Simulation summary

AuNa5O2Te (No. 123); HSEsol; calculated band gap: 2.28 eV
PbSn3Si2 (No. 44), +2.4% (100) biaxial strain; PBEsol; near-Fermi-level density of states (DOS, window half-width ≈ 0.2 eV): 0.152 states/eV per atom; E_strain: 9.027 meV per atom; average of the two in-plane principal stresses (tension taken as positive): 1.818 GPa
Zn3Ag2Mg (No. 191), keeping the MgPd2Zn3 lattice; HISS+SOC; calculated band gap: 0.00 eV
Ni3Ir3Ge2Si (No. 189); HSE06 (remark: doubtful: it includes the strain energy of another functional's geometry); formation energy per atom: -0.37 eV atom⁻¹